* Y4Ti3NiO12 (P-1): PBE (remark: not the ground state) average distance d_avg from Ni to the 6 nearest atoms 2.132 angstrom